First-principles data

formula, symmetry, functional, result
RuIrVO6, #102, r²SCAN, energy relative to the most stable decomposition products 32 meV per atom; DOS(EF) 0.21 per eV per atom
Cu4Rh5O10, C2/m, r²SCAN, calculated density 6.61 g/cm^3; energy relative to the most stable decomposition products 41 meV per atom; cohesive energy Ec 4.53 eV/atom; DOS(EF) 0.31 per eV per atom